Computed values

crystal; symmetry; system; method; remark; result
LaAu2ZnSb; P4/nmm, #129; -; mBEEF; doubtful; near-Fermi-level density of states (DOS, window half-width ≈ 0.2 eV) 0.336 states/eV per atom
Ir3Se4; R-3m, #166; -; vdW-DF3-opt2; -; near-Fermi-level density of states (DOS, window half-width ≈ 0.2 eV) 0.776 states/eV per atom
Re3Si; Fm-3m, #225; -; LDA; -; "near-Fermi-level density of states (DOS, window half-width ≈ 0.2 eV) 0.783 states/eV per atom; mean carrier speed at the Fermi energy 4.047 10⁵ m/s; shear modulus (VRH average) 51.02 GPa; VRH-averaged elastic modulus E 145.9 GPa; elastic stiffness c11 405.6 GPa; elastic stiffness c12 315.1 GPa"
TaVSSe3; P3m1, #156; -; r2SCAN+SOC; -; "near-Fermi-level density of states (DOS, window half-width ≈ 0.2 eV) 0.546 states/eV per atom; largest single-site spin moment (m_max) 1.366 μB; maximum magnitude of the site-projected orbital moment 0.033 μB"
Cr5Co; Cmmm, #65; -; r2SCAN; doubtful; "near-Fermi-level density of states (DOS, window half-width ≈ 0.2 eV) 0.523 states/eV per atom; spin polarisation near the Fermi level 66.07 %; largest single-site spin moment (m_max) 2.074 μB"
PdSn3P4; I-42m, #121; -; SCAN; -; near-Fermi-level density of states (DOS, window half-width ≈ 0.2 eV) 0.069 states/eV per atom
Pt2ZnGe2; P-3m1, #164; at 2 GPa; mTASK; -; near-Fermi-level density of states (DOS, window half-width ≈ 0.2 eV) 0.358 states/eV per atom
MnMo7; P4/mmm, #123; (100) plane strained biaxially by +0.8%; v2-sregTM; -; "near-Fermi-level density of states (DOS, window half-width ≈ 0.2 eV) 0.770 states/eV per atom; spin polarisation near the Fermi level 29.53 %; largest single-site spin moment (m_max) 2.371 μB"
Sb2RuFeO6; P4/mmm; -; mBEEF; -; "near-Fermi-level density of states (DOS, window half-width ≈ 0.2 eV) 0.280 states/eV per atom; spin polarisation near the Fermi level -50.54 %; largest single-site spin moment (m_max) 4.052 μB"
Hf5Os4Co; P4/mmm, #123; biaxially strained by +3% in the (001) plane, cell otherwise fixed; AM05; doubtful; near-Fermi-level density of states (DOS, window half-width ≈ 0.2 eV) 0.353 states/eV per atom
CuCo2GaTe4; I-42m, #121; -; r2SCAN; "not the ground state; doubtful"; near-Fermi-level density of states (DOS, window half-width ≈ 0.2 eV) 0.797 states/eV per atom
CdHg4Se2Te3; C2/m; at 6 GPa; PBEsol; -; near-Fermi-level density of states (DOS, window half-width ≈ 0.2 eV) 0.461 states/eV per atom